First-principles data

Crystal; System; Theory; Remark; Result
intact O2 molecule in the interstitial space of amorphous In–Ga–Zn oxide (In/Ga/Zn = 1/3/6); charge -2, as a peroxide ion, with O bonded to Zn at 2.07 Å, Zn at 2.07 Å, Zn at 2.14 Å, and O bonded to Zn at 1.96 Å, Zn at 2.19 Å, In at 2.47 Å; DFT-r2SCAN; a learned potential made the glass; "O-O bond length 1.498 Å; highest harmonic wavenumber of the defect's atoms, with the host held 826 cm-1; mean Bader charge of that O -0.71 e"
bare (0001)-oriented ruthenium surface; "surface Ru atom (bonded to 9 Ru, and to O of the adsorbate; 0.1 Å above the adsorbate-free surface's top heavy atom; one of 2 alike) beside the adsorbed product of the step MoO2Cl2 → MoO2Cl* + Cl*, adsorbed at an areal density of 0.99/nm²"; PBEsol ΔSCF on r2SCAN+rVV10 geometries; "its lab check passed, but had no case like this; the product may have lower forms"; "core-level Ru 3d5/2 binding energy (from the Fermi level, calibrated to one measured line) 279.92 eV; core-level Ru 3d5/2 binding-energy shift (relative to the substrate's own line) -0.07 eV"
perovskite SrTiO3 with 4 Ca for Sr in 8 formula units; one quasi-random cell, (001) film at +3% biaxial strain, space group Pm; DD-PBE0 on r2SCAN+rVV10 geometries; "not checked against measurements; for one orientation of the dopants"; theoretical band gap 4.15 eV
gas-phase reaction BH3(thf) → BH3 + THF; thf: tetrahydrofuran; PBE0-D3(BJ); -; "B-O distance to the leaving ligand in the reactant 1.613 Å; total Wiberg-Mayer bond order to the leaving ligand 0.62; relaxed force constant of the bond that breaks 154 N/m; Bader charge on the leaving ligand in the reactant 0.04 e; electronic dissociation energy to unrelaxed fragments 158 kJ/mol"